Crystal	Space group	Functional	Energy gain of the lowest magnetic state found (collinear or noncollinear) over the trial's own order [meV per magnetic atom]	Noncollinear stabilization energy with the crystal structure held fixed [meV per magnetic atom]	∠(S_i, S_j) for the closest spins that are neither parallel nor antiparallel [°]	E(lowest collinear) − E(noncollinear) [meV per magnetic atom]	Noncoplanar energy gain ΔE vs. the lowest collinear or coplanar spin arrangement [meV per magnetic atom]	ΔE = E(FM) − E(lowest order, noncollinear included) [meV per magnetic atom]
Zn₃FeInO₆	R3m	r2SCAN+U	15.9	19.0	120	15.9	0.0	226
TlMnRhSe₃	R3m	DFT (r2SCAN)	18.2	15.0	120	13.5	0.0	150